- cubic LaY3N4 (Pm-3m): B3LYP (remark: doubtful: it includes the strain energy of another functional's geometry) mixing enthalpy with respect to Fm-3m LaN and Fm-3m YN 77.68 meV per atom